* near-interfacial oxygen vacancy in the HfSiO4/Si(001) system, 2.7 Å into the amorphous HfSiO4 from interface 1, the upper (001) face of Si against HfSiO4, total charge 0, reaction: the O vacancy + H2 → 2 H on its cations: r2SCAN+rVV10 (remark: one path at one site in one model; not checked against measurements) initial-state energy, EIS, with the lone neutral site and H2 in the gas phase as the energy zero 0.03 eV, energy of the transition state with respect to the neutral site plus free H2 0.67 eV
* O vacancy close to the o-HfO2(100)/a-SiO2 heterointerface, 1.8 Å into the orthorhombic HfO2 from interface 1, total charge 0, reaction: the O vacancy + H2 → 2 H on its cations: HISS (remark: one path at one site in one model; an end point may not be fully relaxed; not checked against measurements) initial-state energy, EIS, with the lone neutral site and H2 in the gas phase as the energy zero 0.09 eV
* oxygen vacancy (V_O) close to the interface between amorphous Y2O3 and amorphous SiO2, 1.3 Å into the amorphous Y2O3 from interface 1, total charge 0, reaction: among the atoms of the O vacancy + H2, a step that breaks Y-O, Y-H, Y-O and Y-H and forms Y-H, Y-O, Y-H and Y-H: HISS (remark: one path at one site in one model; an end point may not be fully relaxed; not checked against measurements) initial-state energy, EIS, with the lone neutral site and H2 in the gas phase as the energy zero -2.14 eV